Computed values

r2SCAN run on Co3PdNi2 (space group P3m1) finished: electronic density of states near the Fermi level (within about 0.2 eV) = 0.908 states/eV per atom, spin polarization near EF = -67.67 %, maximum site-projected spin moment = 1.982 Bohr magnetons
r²SCAN+rVV10 run on MoTaS2Se2 (space group P-6m2, #187) finished: electronic density of states near the Fermi level (within about 0.2 eV) = 0.420 states/eV per atom
PBEsol run on Ti4AlC2Sb (space group P-6m2) finished: electronic density of states near the Fermi level (within about 0.2 eV) = 0.417 states/eV per atom
WC run on TaMoSeTe3, free-standing 2D crystal finished: electronic density of states near the Fermi level (within about 0.2 eV) = 0.632 states/eV per atom